When HgAuSF (P21/c) is calculated with r²SCAN+D4, the volume is 20.6 Å3/atom.
When rhombohedral H7P3Si4 (R3) is calculated with HSE, the computed smallest direct band-gap energy E_g,dir is 3.98 eV.
When tetragonal Br2F5Fe2Rb (I4/mmm) is calculated with r²SCAN+rVV10, the ρ is 4.14 g/cc and the atomisation energy per atom is 4.02 eV atom⁻¹.
We ran r²SCAN on orthorhombic AlCeCo (Pnma) and found that its net spin moment is 0.00 μB per atom.
When Mn2VO4 (P-1) is calculated with r²SCAN, the magnetic energy difference ΔE = E_other − E_FM (lowest-energy other order) is -45 meV per magnetic atom.
We ran r²SCAN on trigonal BaPbTl (P3m1) and found that its computed band gap is 0.00 eV.
When B1 CsF is calculated with GGA-PBE, the net spin moment is 0.00 μB per atom.
When monoclinic CuFe2KO4 (C2) is calculated with r²SCAN, the maximum local magnetic moment is 3.45 Bohr magnetons, the saturation magnetisation μ_0M_s is 0.00 T and the magnetic energy difference ΔE = E_other − E_FM (lowest-energy other order) is -453 meV per magnetic atom.